crystal & symmetry & case & theory & result \\
\hline
Mg5Al6O14 & P-1 & temperature: 300 & DFT (r2SCAN) & relative weight of four-phonon processes in the scattering of heat-conducting phonons at room temperature (r2SCAN Boltzmann transport) 3.0 %; Λ at κ_cum/κL = 0.5 (r2SCAN phonon BTE, 300 K) 68.6 nm \\
Be2NiO3 & #131 & temperature: 300 & DFT (r2SCAN) & relative weight of four-phonon processes in the scattering of heat-conducting phonons at room temperature (r2SCAN Boltzmann transport) 2.7 %; Λ at κ_cum/κL = 0.5 (r2SCAN phonon BTE, 300 K) 81.7 nm \\
Br6I8Pt7 & #64 & temperature: 300 & r2SCAN+rVV10 & relative weight of four-phonon processes in the scattering of heat-conducting phonons at room temperature (r2SCAN Boltzmann transport) 9.2 %; Λ at κ_cum/κL = 0.5 (r2SCAN phonon BTE, 300 K) 34.2 nm \\
Ni4O9Ta2 & #165 & temperature: 300 & DFT (r2SCAN) & relative weight of four-phonon processes in the scattering of heat-conducting phonons at room temperature (r2SCAN Boltzmann transport) 5.3 %; Λ at κ_cum/κL = 0.5 (r2SCAN phonon BTE, 300 K) 83.9 nm \\
Br4MoRb & #14 & temperature: 300 & DFT (r2SCAN) & relative weight of four-phonon processes in the scattering of heat-conducting phonons at room temperature (r2SCAN Boltzmann transport) 21.9 %; Λ at κ_cum/κL = 0.5 (r2SCAN phonon BTE, 300 K) 3.2 nm \\
Sr2MgNiMn4O12 & C2/m & temperature: 300 & DFT (r2SCAN) & relative weight of four-phonon processes in the scattering of heat-conducting phonons at room temperature (r2SCAN Boltzmann transport) 4.2 %; Λ at κ_cum/κL = 0.5 (r2SCAN phonon BTE, 300 K) 25.9 nm \\
Dy6O12W & #14 & temperature: 300 & DFT (r2SCAN) & relative weight of four-phonon processes in the scattering of heat-conducting phonons at room temperature (r2SCAN Boltzmann transport) 15.4 %; Λ at κ_cum/κL = 0.5 (r2SCAN phonon BTE, 300 K) 1.2 nm \\
B2MgMnO6V & #34 & temperature: 300 & DFT (r2SCAN) & relative weight of four-phonon processes in the scattering of heat-conducting phonons at room temperature (r2SCAN Boltzmann transport) 4.3 %; Λ at κ_cum/κL = 0.5 (r2SCAN phonon BTE, 300 K) 50.5 nm \\
CdZn4O5 & P-4m2 & temperature: 300 & DFT (r2SCAN) & relative weight of four-phonon processes in the scattering of heat-conducting phonons at room temperature (r2SCAN Boltzmann transport) 12.8 %; Λ at κ_cum/κL = 0.5 (r2SCAN phonon BTE, 300 K) 17.7 nm \\
HfN6Re2W & #38 & temperature: 300 & DFT (r2SCAN) & relative weight of four-phonon processes in the scattering of heat-conducting phonons at room temperature (r2SCAN Boltzmann transport) 1.6 %; Λ at κ_cum/κL = 0.5 (r2SCAN phonon BTE, 300 K) 101.6 nm \\
O2Si & #15 & temperature: 300 & DFT (r2SCAN) & relative weight of four-phonon processes in the scattering of heat-conducting phonons at room temperature (r2SCAN Boltzmann transport) 16.0 %; Λ at κ_cum/κL = 0.5 (r2SCAN phonon BTE, 300 K) 88.8 nm \\
Sr2EuMgSi2O8 & P2/c & temperature: 300 & DFT (r2SCAN) & relative weight of four-phonon processes in the scattering of heat-conducting phonons at room temperature (r2SCAN Boltzmann transport) 19.3 %; Λ at κ_cum/κL = 0.5 (r2SCAN phonon BTE, 300 K) 2.1 nm \\
Ir2MnSe4 & #227 & temperature: 300 & DFT (r2SCAN) & relative weight of four-phonon processes in the scattering of heat-conducting phonons at room temperature (r2SCAN Boltzmann transport) 4.0 %; Λ at κ_cum/κL = 0.5 (r2SCAN phonon BTE, 300 K) 191.5 nm \\
AlCl3 & #214 & temperature: 300 & DFT (r2SCAN) & relative weight of four-phonon processes in the scattering of heat-conducting phonons at room temperature (r2SCAN Boltzmann transport) 5.9 % \\
Ca3Ta2Nb2O8F2 & P21/m & temperature: 300 & DFT (r2SCAN) & relative weight of four-phonon processes in the scattering of heat-conducting phonons at room temperature (r2SCAN Boltzmann transport) 5.8 %; Λ at κ_cum/κL = 0.5 (r2SCAN phonon BTE, 300 K) 42.0 nm \\
Zn2CoS3 & I-4m2 & temperature: 300 & r2SCAN+rVV10 & relative weight of four-phonon processes in the scattering of heat-conducting phonons at room temperature (r2SCAN Boltzmann transport) 20.4 %; Λ at κ_cum/κL = 0.5 (r2SCAN phonon BTE, 300 K) 370.1 nm \\
Ca3HgO4 & R-3 & temperature: 300 & DFT (r2SCAN) & relative weight of four-phonon processes in the scattering of heat-conducting phonons at room temperature (r2SCAN Boltzmann transport) 11.2 %; Λ at κ_cum/κL = 0.5 (r2SCAN phonon BTE, 300 K) 15.9 nm \\
Ag2Sn2Ge3P6 & I-42m & temperature: 300 & r2SCAN+rVV10 & relative weight of four-phonon processes in the scattering of heat-conducting phonons at room temperature (r2SCAN Boltzmann transport) 9.6 %; Λ at κ_cum/κL = 0.5 (r2SCAN phonon BTE, 300 K) 38.5 nm \\
Cu2In2Mo9Se11 & #15 & temperature: 300 & DFT (r2SCAN) & relative weight of four-phonon processes in the scattering of heat-conducting phonons at room temperature (r2SCAN Boltzmann transport) 21.8 %; Λ at κ_cum/κL = 0.5 (r2SCAN phonon BTE, 300 K) 4.3 nm \\
2H-Se2W & - & temperature: 300 & r2SCAN+rVV10 & relative weight of four-phonon processes in the scattering of heat-conducting phonons at room temperature (r2SCAN Boltzmann transport) 3.0 %; Λ at κ_cum/κL = 0.5 (r2SCAN phonon BTE, 300 K) 159.5 nm \\
O3TiV & #161 & temperature: 300 & DFT (r2SCAN) & relative weight of four-phonon processes in the scattering of heat-conducting phonons at room temperature (r2SCAN Boltzmann transport) 2.8 %; Λ at κ_cum/κL = 0.5 (r2SCAN phonon BTE, 300 K) 44.6 nm \\
BaPdO3 & P63cm & temperature: 300 & DFT (r2SCAN) & relative weight of four-phonon processes in the scattering of heat-conducting phonons at room temperature (r2SCAN Boltzmann transport) 5.6 %; Λ at κ_cum/κL = 0.5 (r2SCAN phonon BTE, 300 K) 20.9 nm \\
KAg3Sn4Ge3Si3As12 & R3 & temperature: 300 & r2SCAN+rVV10 & relative weight of four-phonon processes in the scattering of heat-conducting phonons at room temperature (r2SCAN Boltzmann transport) 19.0 %; Λ at κ_cum/κL = 0.5 (r2SCAN phonon BTE, 300 K) 17.3 nm \\
CMnPaSb & #129 & temperature: 300 & DFT (r2SCAN) & relative weight of four-phonon processes in the scattering of heat-conducting phonons at room temperature (r2SCAN Boltzmann transport) 7.4 %; Λ at κ_cum/κL = 0.5 (r2SCAN phonon BTE, 300 K) 29.5 nm \\